Computed values

triclinic Bi2Se3Te3Y2 in P1, chlorine-on-selenium substitution (ClSe) (site 1 of 3), site fraction 1/9 by DFT (PBEsol) (remark: doubtful) -> net spin magnetisation per cell 0.318 μB, maximum atom-resolved spin moment 0.042 μB
rock salt AgCl, (001) facet, film thickness 14.0 Å by DFT-LDA -> ionization energy 5.9 eV; vs measured: AgCl (Fm-3m): ionisation energy 6 eV (photoemission threshold)
orthorhombic MoNb in Cmmm, (010) facet, film thickness 11.5 Å by DFT (PBE) -> work function Φ 4.5 eV
tetragonal LaLiO4Ti in P4/nmm, (100) facet, film thickness 9.4 Å by r2SCAN meta-GGA -> CBM depth below vacuum 2.4 eV
monoclinic Ge3Si13 in Cm, neutral germanium-site vacancy (VGe) (site 1 of 3), in the silicon-rich limit, using a cell of 32 atoms by SevenNet-0 (machine-learned potential) -> formation enthalpy 2.1 eV
tetragonal Cu2Pt in I4/mmm, neutral platinum-site vacancy (VPt), in the platinum-rich limit, using a cell of 27 atoms by PET-OMat-S (machine-learned potential) -> formation enthalpy 1.5 eV
Hf2S10Zr3, chlorine-on-sulfur substitution (ClS) (site 2 of 5) in a sheet, site fraction 1/20 by r2SCAN+D3(BJ)-ATM (remark: doubtful) -> net spin magnetisation per cell 0.333 μB, maximum atom-resolved spin moment 0.037 μB
rock salt NY, (001) facet, film thickness 4.9 Å by HSE06@PBE -> theoretical VBM–CBM gap 1.8 eV; vs measured: bulk NY (Fm-3m): band gap 1.5 eV